First-principles data

compound	system	functional	remark	result
HCOO_ads on molybdenum (321)	-	rev-vdW-DF2	this method missed its lab check	formation energy relative to H2O(g), CH4(g) and H2(g) -0.43 eV
BCl adsorbed on the Ru(0001) surface precovered with 23.6 × 10^14 B atoms/cm²	1.02 nm² of surface per periodic cell	optB88-vdW//rev-vdW-DF2	the same calculation in rev-vdW-DF2 missed its lab check on clean surfaces; the surface itself rearranges; the layer has a lower arrangement that the search missed; the search may have missed a lower arrangement of the layer	formation energy relative to BH3(g), HCl(g) and H2(g) -2.56 eV; change in E_ads with respect to the pristine surface (positive = less strongly bound) -0.06 eV
an interstitial O2 molecule in amorphous InGaZnO4 (cooled at 3 K/ps)	at a site beside a void where it rests at charge 0 as a triplet O2 molecule, with O bonded to no metal, and O bonded to no metal, Fermi level at the conduction band minimum, against O2 gas	HSE06 hybrid DFT	a learned potential made the glass; not checked against measurements, and a related check on crystals missed; without dispersion; one site in one model	formation energy in charge state 0 1.22 eV; formation energy in charge state -1 0.82 eV; formation energy in charge state -2 0.08 eV